Computed values

Formula & Space group & System & Method & Remark & Migration barrier for diffusion along [001] (without zero-point energy) [eV] & Migration barrier for diffusion along [001] (with zero-point energy from r2SCAN) [eV] \\
\hline
RuO2 & P42/mnm & Ar migration by the interstitial mechanism & RPBE on rescaled r2SCAN geometries & not checked against measurements; run without spin, though r2SCAN would give the crystal moments; the small cell strains the interstitial, raising its energy; reaching this path from the most stable site may cost more & 1.09 & 1.08 \\
pentatitanium trisilicide (Ti5Si3) & P63/mcm & diffusion of interstitial helium & r2SCAN+rVV10 on rescaled r2SCAN geometries & not checked against measurements & 0.40 & 0.34 \\
Re & P63/mmc & F migration by the interstitial mechanism & RPBE on rescaled r2SCAN geometries & not checked against measurements; reaching this path from the most stable site may cost more & 0.81 & 0.77 \\